Simulation summary

With HSE06, we obtain for near-interface H interstitial in the m-HfO₂(001)/a-SiO₂ stack (0.9 Å inside a-SiO₂ from interface 1, coordinated by 1 O (q = +1) or 1 Si (q = -1)) (remark: one site in one model; this method missed its lab check) an ε(+1/-1) − E_VBM (monoclinic HfO₂) of 4.34 eV, an E_CBM(monoclinic HfO₂) − ε(+1/-1) of 1.34 eV, a thermodynamic transition level ε(+1/-1) relative to the valence band maximum of amorphous SiO₂ of 4.88 eV and a depth of the (+1/-1) defect level below the conduction band edge of amorphous SiO₂ of 2.59 eV.